Relaxed structures from a DFT study of the aqueous cleavage of the B-N bond of B(NH2)(OH)-NHB(NH2)2 (a cluster model of boron nitride) by HF; 3 further explicit waters

They can include metastable forms and fragments. Learned potentials proposed many of the starting structures.

The reactants' complex (2 B, 1 F, 15 H, 4 N and 4 O atoms, singlet), relaxed in B3LYP-D4 in a continuum of water:
26
pbc="F F F"
N -0.405 1.189 -1.436
B 0.443 0.726 -0.411
N -0.234 0.084 0.792
N 1.86 0.778 -0.466
B 2.868 0.365 0.49
N 4.246 0.501 0.2
O 2.425 -0.164 1.697
F -1.309 -2.227 0.099
O -0.76 -1.818 -2.44
O -3.657 -1.173 0.304
O -2.833 1.201 1.389
H -0.052 1.689 -2.247
H -1.414 1.234 -1.336
H -0.605 -0.884 0.536
H -1.074 0.616 1.099
H 2.235 1.187 -1.32
H 4.977 0.225 0.848
H 4.593 0.88 -0.675
H 3.135 -0.423 2.301
H 0.416 -0.028 1.579
H -0.978 -2.029 -1.493
H -0.596 -0.86 -2.417
H -2.775 -1.644 0.234
H -4.196 -1.719 0.895
H -3.224 0.379 0.998
H -3.084 1.914 0.782

The products' complex (2 B, 1 F, 15 H, 4 N and 4 O atoms, singlet), relaxed in B3LYP-D4 in a continuum of water:
26
pbc="F F F"
N 0.119 -1.225 -2.162
B -0.29 -1.843 -0.926
N 0.702 -2.211 0.045
N -1.694 -1.924 -0.597
B 1.393 1.627 -0.134
N 1.303 0.629 1.115
O 0.26 1.471 -1.012
F 2.608 1.236 -0.821
O 1.485 2.952 0.42
O -2.136 0.838 0.205
O -1.156 1.086 2.735
H 1.067 -1.365 -2.502
H -0.545 -1.146 -2.929
H 0.448 -2.78 0.847
H 1.665 -2.365 -0.243
H -1.986 -2.529 0.167
H 2.161 0.649 1.676
H 0.517 0.87 1.743
H 0.27 0.603 -1.477
H 1.345 3.621 -0.264
H -2.374 -1.932 -1.353
H 1.152 -0.351 0.809
H -1.324 1.196 -0.23
H -2.073 -0.127 0.002
H -1.304 1.998 3.029
H -1.613 1.022 1.856

An intermediate (2 B, 1 F, 15 H, 4 N and 4 O atoms, singlet), relaxed in B3LYP-D4 in a continuum of water:
26
pbc="F F F"
N -0.9 0.147 2.404
B -0.434 0.911 1.264
N 0.885 1.523 1.342
N -1.185 0.939 0.056
B -0.747 1.281 -1.333
N 0.211 0.104 -1.931
O -1.886 1.434 -2.207
F 0.114 2.445 -1.359
O 0.348 -2.231 1.236
O 2.348 -0.564 0.186
O -1.093 -2.416 -1.112
H -0.522 0.339 3.328
H -1.88 -0.119 2.454
H 1.081 2.278 0.688
H 1.261 1.73 2.265
H -2.067 0.431 0.087
H -0.27 -0.809 -1.862
H 1.94 0.217 0.656
H 1.083 0.006 -1.395
H 1.152 -1.786 0.887
H -0.109 -1.508 1.73
H 0.468 0.259 -2.911
H -1.624 1.619 -3.119
H 3.286 -0.559 0.428
H -0.867 -3.262 -1.525
H -0.593 -2.408 -0.257

An intermediate (2 B, 1 F, 15 H, 4 N and 4 O atoms, singlet), relaxed in B3LYP-D4 in a continuum of water:
26
pbc="F F F"
N -1.43 1.732 -0.695
B -0.754 1.812 0.54
N -0.667 2.98 1.325
N -0.076 0.55 1.05
B 1.405 0.216 0.475
N 1.357 0.092 -1.029
O 1.885 -1.024 1.049
F 2.212 1.326 0.939
O -0.419 -1.771 -1.814
O -1.991 -1.646 0.393
O 1.142 -3.434 -0.122
H -1.898 2.527 -1.117
H -1.491 0.879 -1.24
H -1.077 3.864 1.044
H -0.158 3.021 2.201
H 0.013 0.594 2.071
H 1.15 0.98 -1.489
H 0.247 -1.029 -1.576
H 1.989 -0.973 2.009
H -0.655 -1.649 -2.745
H -1.546 -1.713 -0.488
H 2.264 -0.213 -1.388
H -0.686 -0.266 0.86
H -2.811 -1.159 0.225
H 1.429 -2.618 0.35
H 0.566 -3.079 -0.828

An intermediate (2 B, 1 F, 15 H, 4 N and 4 O atoms, singlet), relaxed in B3LYP-D4 in a continuum of water:
26
pbc="F F F"
N 1.537 -1.114 -1.408
B 0.178 -0.934 -1.741
N -0.386 -1.294 -2.982
N -0.725 -0.303 -0.695
B -0.717 1.285 -0.562
N 0.769 1.742 -0.19
O -1.664 1.76 0.372
F -0.98 1.838 -1.844
O -1.691 0.503 2.82
O -0.182 -1.287 1.787
O 2.007 0.029 1.713
H 1.917 -0.928 -0.486
H 2.206 -1.524 -2.052
H -1.359 -1.128 -3.217
H 0.151 -1.719 -3.731
H -0.521 -0.739 0.261
H 1.411 1.659 -0.986
H 0.758 2.73 0.082
H -0.209 -2.226 2.014
H -1.133 -0.29 2.487
H -2.575 0.146 2.989
H 2.196 0.381 2.595
H 1.173 -0.56 1.818
H -1.701 -0.547 -0.894
H -1.661 1.316 1.254
H 1.2 1.202 0.596

An intermediate (2 B, 1 F, 15 H, 4 N and 4 O atoms, singlet), relaxed in B3LYP-D4 in a continuum of water:
26
pbc="F F F"
N -2.107 -0.224 1.125
B -0.883 0.231 1.649
N -0.704 1.43 2.368
N 0.356 -0.627 1.406
B 1.186 -0.399 0.014
N 1.713 1.137 0.066
O 0.458 -0.664 -1.107
F 2.388 -1.177 0.205
O -1.263 1.246 -1.735
O 1.775 -0.342 -3.365
O -1.447 -2.459 -0.944
H -2.977 0.284 1.241
H -2.169 -1.053 0.538
H 0.177 1.702 2.79
H -1.466 2.072 2.559
H 0.089 -1.617 1.381
H 2.223 1.385 0.922
H 0.947 1.809 -0.045
H 1.27 -0.461 -2.499
H -1.886 1.219 -0.994
H -0.605 0.52 -1.505
H 2.354 1.288 -0.721
H 1.286 0.344 -3.843
H 1.006 -0.54 2.195
H -0.678 -1.805 -1.012
H -1.041 -3.3 -0.689
